Computed values

## LaPdP (I4$_1$md)
DFT (r2SCAN) results
nearest neighbours (Pd–P): 2.42 Å
nearest neighbours (La–P): 3.18 Å

## Mg$_4$Rh$_2$Bi$_5$ (P2/m)
DFT (r2SCAN) results
nearest neighbours (Mg–Rh): 2.64 Å
nearest neighbours (Rh–Bi): 2.82 Å
nearest neighbours (Mg–Bi): 3.10 Å

## LaBeGe$_2$ (Cmcm)
DFT (r2SCAN) results
nearest neighbours (Be–Ge): 2.31 Å
nearest neighbours (La–Ge): 3.18 Å

## Zr$_5$Pb$_3$O (P6$_3$/mcm)
DFT (r2SCAN) results
nearest neighbours (Zr–O): 2.42 Å
nearest neighbours (Zr–Zr): 2.91 Å
nearest neighbours (Zr–Pb): 2.98 Å

## YPtSi (P$\bar{6}$m2)
DFT (r2SCAN) results
nearest neighbours (Pt–Si): 2.39 Å
nearest neighbours (Y–Pt): 3.12 Å

## Rb$_3$Dy$_3$ZrS$_8$ (R$\bar{3}$m)
r²SCAN+rVV10 results
nearest neighbours (Zr–S): 2.60 Å
nearest neighbours (Dy–S): 2.72 Å
nearest neighbours (Rb–S): 3.29 Å

## Ca$_2$MnGa$_3$ (P6$_3$/mmc)
DFT (r2SCAN) results
nearest neighbours (Mn–Ga): 2.70 Å
nearest neighbours (Ca–Ga): 3.14 Å

## HfAu$_3$ (Pmmn)
DFT (r2SCAN) results
nearest neighbours (Au–Au): 2.85 Å
nearest neighbours (Hf–Au): 2.87 Å

## Li$_4$MnRhO$_6$ (C2)
r²SCAN+U results
nearest neighbours (Mn–O): 1.90 Å
nearest neighbours (Rh–O): 1.95 Å
nearest neighbours (Li–O): 2.04 Å

## Sc$_3$Co$_4$Ga$_2$ (C2/m)
DFT (r2SCAN) results
nearest neighbours (Co–Co): 2.27 Å
nearest neighbours (Co–Ga): 2.41 Å
nearest neighbours (Sc–Co): 2.51 Å

## Y3Co4B4N3 (I4/mmm)
DFT (r2SCAN) results
nearest neighbours (B–N): 1.50 Å
nearest neighbours (Co–B): 2.03 Å
nearest neighbours (Y–N): 2.36 Å

## CoTeI (Pmmn)
r²SCAN+rVV10 results
nearest neighbours (Co–Te): 2.53 Å
nearest neighbours (Co–I): 2.58 Å

## Sr$_5$Cr$_3$F$_{19}$ (P1)
r²SCAN+U results
nearest neighbours (Cr–F): 1.84 Å
nearest neighbours (Sr–F): 2.32 Å

## WMo$_2$Al (Ama2)
DFT (r2SCAN) results
nearest neighbours (Mo–Mo): 2.47 Å
nearest neighbours (W–Mo): 2.48 Å
nearest neighbours (Mo–Al): 2.76 Å

## VRh$_3$Pt$_{12}$ (P4/mmm)
DFT (r2SCAN) results
nearest neighbours (Pt–Pt): 2.73 Å
nearest neighbours (V–Pt): 2.73 Å
nearest neighbours (Rh–Pt): 2.74 Å

## Ba$_5$Pt$_2$Au (Cmcm)
DFT (r2SCAN) results
nearest neighbours (Ba–Pt): 3.06 Å
nearest neighbours (Ba–Au): 3.24 Å